Calculated properties

monoclinic HfO2 in P2_1/c, pair made of a Ti-for-Hf substitution and a F-for-O substitution, charge 0, spin 1/2, on the O site with 3 Hf at a mean 2.08 Å, about C1 symmetry, nucleus: F with 2 Hf at 2.12 to 2.24 Å and 1 Ti at 2.21 Å, part of the defect, 2.21 Å from the atom with the most spin
functional: r²SCAN on HSE06 geometries
net spin within the atom's Voronoi cell: 0.020 electrons

amorphous Ga2O3, O atom (of a hydroxyl; neighbours Ga at 1.89 Å (which has 4 O), Ga at 1.92 Å (4 O); H at 0.973 Å; 0.97 Å from the defect) at interstitial H (charge +1; as a hydroxyl; nearest metals Ga at 2.4 Å, Ga at 2.5 Å, Ga at 2.7 Å, Ga at 3.0 Å and Ga at 3.5 Å), 1 eV broadening, energy scale calibrated to ZnO's measured peak
functional: LAK with a full core hole on r²SCAN geometries
remark: such values missed their lab check; a learned potential made the glass; includes a lasting rearrangement of the glass
leading-edge position of the O K-edge XAS at σ_abs = 0.25 Mb: 534.47 eV
center of gravity of the O K-edge absorption from 528 to 548 eV: 539.44 eV
energy of the 1st of 2 peaks in the oxygen K-edge X-ray absorption spectrum: 536.5 eV
energy of the 2nd of 2 maxima in the oxygen K-edge X-ray absorption spectrum: 539.9 eV

polar orthorhombic ZrO2 (space group 29) with cation-site Nd at 6.25% and compensating O vacancies on 1.56% of the O sublattice, lattice-matched to the polar phase's (001) plane under 0% biaxial strain, own minimum-energy orientation, cation disorder from a single Zr30Nd2O63 SQS
functional: r²SCAN+rVV10
remark: not checked against measurements
short lattice constant of the pseudocubic cell: 5.083 Å
intermediate edge length of the pseudocubic cell: 5.122 Å
maximum pseudocubic lattice parameter: 5.295 Å

amorphous Ga-Zn mixed oxide with a molar Ga-to-Zn ratio of 2:1, O atom (of a hydroxyl; neighbours Ga at 1.88 Å (which has 4 O), Ga at 1.93 Å (5 O); H at 0.973 Å; 0.97 Å from the defect) at interstitial H (charge +1; as a hydroxyl; nearest metals Ga at 2.5 Å, Ga at 2.6 Å, Ga at 2.7 Å, Zn at 2.9 Å and Ga at 2.9 Å)
functional: HSE06 ΔSCF on r²SCAN geometries
remark: a learned potential made the glass; includes a lasting rearrangement of the glass; without the cell's charged background, about 0.2 eV higher per unit of positive charge
O 1s BE shift vs. mean O BE of the defect-free film: 1.63 eV

C on O's site with added H near the interface of amorphous SiO2 on amorphous InGaZnO4, 2.2 Å into the amorphous InGaZnO4 from interface 2
functional: DFT-HSE06
remark: one site in one model
net spin magnetic moment in charge state +3: 0.00 μB

OH-terminated amorphous InGaZnO4 (6.9 OH/nm²), reaction O-H* + O-SiH2(NEt2)* → (O)2SiH2* + HNEt2 (later ligand exchange; following O-H* + SiH2(NEt2)2 → O-SiH2(NEt2)* + HNEt2; the grafted Si is bonded to one O of the surface), surface cell area 1.16 nm²
functional: rev-vdW-DF2//r²SCAN+rVV10
remark: r2SCAN+rVV10 missed its lab check on barriers; may be largely strain; one patch of a glass that a learned potential made; the path ends above the lowest product, and the step's own rise may be far lower
energetic span of the reaction path, desorption included (largest rise from any state to a later one): 1.49 eV

bare InP(110), surface In atom (bonded to 3 P, and to N of the adsorbate; 0.4 Å below the adsorbate-free surface's top heavy atom) beside the adsorbed product of the step Ti(NMe2)4 → Ti(NMe2)3* + NMe2*, coverage 0.68 per nm²
functional: HSE06 ΔSCF on r²SCAN+rVV10 geometries
remark: its lab check passed, but had no case like this; its calibration, in a metal, may not carry over; the product may have lower forms
EB(In 3d5/2) (adsorbate-free surface E_vac = 0, calibrated to one experimental line): 449.17 eV

diamond(001)-2×1, otherwise covered with H, reaction C2H2(g) → C2H2* (addition to dangling bonds; one C atom bonds to each site) at the two atoms of one dimer (bare C and bare C), surface cell area 1.01 nm²
functional: ωB97M-V//r²SCAN+rVV10
remark: not checked against measurements
pre-reaction adsorption energy, negative when bound: -0.25 eV
E(product) − E(separated reactants): -3.81 eV

α-cristobalite SiO2 (101) with silanol number αOH = 4.9 nm⁻² (single silanols), O atom (in CH3AlClO3; bonded to H and O; accepting an H bond from O, donating an H bond to O) of the adsorbed product of the step O-AlMeCl* + O3 → O-AlCl(CH2-OOOH)* (earlier: AlMe2Cl monomer binds at O-H and loses Me as CH4), surface concentration Γ = 0.61 nm⁻²
functional: r²SCAN on r²SCAN+rVV10 geometries
remark: the product may have lower forms; less sure, as electrons probably drifted into a level that the hole pulls down
O Bader charge (core-hole state, incl. hole charge): -0.54 e
adsorbate's uptake of Bader electrons in response to core ionisation (overstates the charge transfer): 0.14

the reaction Rh(acac)(CO)2* → Rh(CO)2* + acac* on Rh(111) precovered with 7.6 CO per nm², 1.57 nm² cell, acac: acetylacetonate
functional: harmonic transition-state theory on optB88-vdW//rev-vdW-DF2
remark: the same calculation in rev-vdW-DF2 missed its lab check on clean surfaces' barriers; the barrier may be far too high, as the path may not begin at the reactant's lowest pose; the barrier may be far too high, as the top wasn't joined to the reactant; no saddle, as the path falls straight to the products; may be too fast, as any rise to the separated fragments isn't counted
200 °C forward rate constant, log10(k/s⁻¹): -3.6
300 °C forward rate constant, log10(k/s⁻¹): -1.0
400 °C forward rate constant, log10(k/s⁻¹): 0.9
common logarithm of the reaction probability per surface collision from the gas phase at 300 °C, layer blocking not included: 0.0

OH-terminated anatase TiO2(001) with 4.7 terminal OH groups per nm², reaction OH* + MeSO3H → O3SMe* + H2O (surface group's replacement), surface cell area 1.28 nm²
functional: r²SCAN+rVV10
remark: not checked against measurements; a higher saddle may lie on the way; the saddle covers only a later part of the step; the saddle covers only part of the step
reverse barrier from the adsorbed products: 0.10 eV

zircon (ZrSiO4), pair made of a F-for-O substitution and an Al-for-Si substitution, charge -1, spin 1/2, about Cs symmetry, nucleus: Al with 3 O at 1.70 to 1.71 Å and 1 F at 1.74 Å, part of the defect, 3.86 Å from the atom with the most spin
functional: r²SCAN on HSE06 geometries
net spin within the atom's Voronoi cell: 0.001 electrons

one Ca atom on free-standing monolayer h-BN with a Stone-Wales defect, at the transition state for passing through
functional: r²SCAN+rVV10
remark: the atom heals the defect
E_def of the sheet: 0.92 eV

InAlP2 (P-4m2) with 1.56% of the P sites occupied by Si (3.4×10²⁰ cm⁻³), long-range-ordered alloy, regularly spaced neutral dopants, constrained to the pristine r2SCAN cell, no SO coupling
functional: LAK on r²SCAN geometries
remark: not checked against measurements
height of the conduction valley at 0.21 of the Γ-to-Z distance above the conduction band minimum in the pristine host: 0.137 eV
doping-induced change in the energy of the electron valley at 0.21 along the Γ→Z line above the conduction band edge: 0.000 eV
height of the R conduction valley above the conduction band minimum, undoped host: 0.323 eV
doping-induced change in the separation of the R conduction valley from the CB minimum: 0.001 eV

adsorbed Cu monomer at a type-B step (triangular microfacet) on Zn(0001)
functional: transition-state theory on PBEsol with r²SCAN+rVV10's prefactor
remark: the same calculation in r2SCAN+rVV10 missed its lab check on barriers; only a scale, as the barrier is under 3 kT
single-path rate of terrace migration by hopping at 25 °C: 5.1e+11 s⁻¹
single-path rate of terrace migration by hopping at 100 °C: 7e+11 s⁻¹
single-path rate of terrace migration by hopping at 250 °C: 1e+12 s⁻¹
single-path rate of terrace migration by hopping at 400 °C: 1.2e+12 s⁻¹

4H-SiC in P6_3mc, Ag-for-Si substitution, 4H polytype, charge +1, spin 1, on the hexagonal site of Si, about C1 symmetry, nucleus: C with 3 Si at 1.85 to 1.86 Å and 1 Ag at 2.15 Å, with the most spin, mean of 2 alike
functional: r²SCAN on HSE06 geometries
net spin within the atom's Voronoi cell: 0.429 electrons

reaction SiBr4(g) + Si2Cl6(g) → SiBr3SiCl3(g) + SiBrCl3(g)
functional: PW6B95-D3(BJ)//ωB97X-D3(BJ)
remark: not checked against measurements
enthalpy barrier at 298 K with respect to the free reactants on the singlet potential energy surface: 297.2 kJ mol⁻¹

cubic ZnS, B in an interstitial position, Δμi = 0 for all elements, relative to the elemental phases
functional: rev-vdW-DF2 with HSE06 band edges
remark: a lower state may be missing; not checked against measurements
defect formation energy at mid-gap: 4.04 eV
q minimizing the formation energy E_f(q) at EF = Eg/2 above the VBM: 1 e

Al2La in Fd-3m, randomly distributed substitutional La on Al sites, Al-site fraction 9%, overall site fraction 5.9/100
functional: DFT-PBEsol
remark: from only two cells
typical nearest-neighbor distance d(La–La): 3.39 Å
typical dNN(La→Al): 3.28 Å
typical nearest-neighbor distance d(Al–Al): 2.76 Å

a Si dangling bond (backed by three N) with As in place of the Si near the interface of SiO2 on Si3N4, 6.8 Å into the amorphous Si3N4 from interface 1
functional: DFT-r2SCAN
remark: one site in one model; not checked against measurements
passivation reaction energy (negative if exothermic) exchanging atoms with grey As and Si (Fermi level at mid-gap of amorphous Si3N4): 2.58 eV

Ge in Fd-3m, chromium replacing germanium at the Shockley partial of 30° character, Burgers vector 1/6⟨112⟩, line along ⟨110⟩, glide plane (111), core structure: glide set, with its core atoms paired along the line, one defect per 16.1 Å of line
functional: HSE06 on r²SCAN geometries
remark: not checked against measurements; an electronic state is unsure
ground-state charge of the core-segregated defect with EF at the middle of the band gap: -1 e
equilibrium charge state q in the bulk for EF = E_VBM + Eg/2: -1 e
ε(-1/-2) − E_VBM,bulk at the core: 0.47 eV
0/-1 charge-state transition energy in the bulk crystal, away from the dislocation, referenced to the bulk valence band edge: 0.36 eV
-1/-2 charge-state transition energy in the bulk crystal, away from the dislocation, referenced to the bulk valence band edge: 0.74 eV

bare (111)-oriented platinum surface, ordered monolayer of the phosphonic acid C6H7O3P (R-PO(OH)2 → RPO3* + H2, R = phenyl)
functional: r²SCAN+rVV10 on rev-vdW-DF2 geometries
remark: not checked against measurements; a small difference, which magnifies errors
grafting energy per additional molecule between grafting densities of 3.75 and 4.28 nm⁻² (negative = favourable): -1.1 eV
grafting energy per additional molecule between grafting densities of 4.28 and 5.00 nm⁻² (negative = favourable): -0.6 eV

rhombohedral LaAlO3, pair made of a Si-for-Al substitution and a Mg-for-Al substitution, energetically preferred configuration in each charge state
functional: DD-r²SCAN
remark: rough, as the host's stress is far from linear; the supercell may bias an open shell's anisotropy; not checked against measurements
lowest eigenvalue of the elastic dipole tensor in charge state +1, with the Fermi level at the VBM (positive for lattice expansion): -3.2 eV
middle eigenvalue of the elastic dipole tensor, charge state +1, EF at the valence band maximum (positive for lattice expansion): 6.8 eV
maximum eigenvalue of the elastic dipole tensor Pij for q = +1 and EF = E_VBM (positive = expansive): 7.4 eV

CaF2 in Fm-3m, Pb on Ca's site
functional: G₀W₀@r²SCAN + r²SCAN relaxation energies
remark: spin-orbit coupling matters here, and is left out; a charge may not be stable; the host's gap may be too narrow; not converged with the cell's size; not checked against measurements
(2+/+) thermodynamic transition level above the valence band edge: 3.62 eV
(+/0) thermodynamic transition level above the valence band edge: 3.47 eV